DFT results

## La5AgSe8 (I-4, tetragonal), (110)-oriented surface
r2SCAN+rVV10 results
surface energy: 0.67 J/m2

## ScInTe3 (R3m, rhombohedral)
G0W0@r2SCAN results
calculated excess of the least direct gap over the band gap by G0W0, before the exciton: 0.11 eV

## YPtIn4 (Cmcm, orthorhombic), (010)-oriented surface
DFT-r2SCAN results
surface energy: 0.92 J/m2

## Nb2Mn3Al (P63/mmc, hexagonal), wavelength: 633, thickness: 10
DFT-r2SCAN results
least plasma energy over polarisations: 1.26 eV
ratio of the second-greatest to the greatest of the three principal plasma energies: 0.75
reflectance at 633 nm: 60 %
plasmonic quality −ε1/ε2 at 633 nm: 0.01
lightness L*: 80
redness a*: 2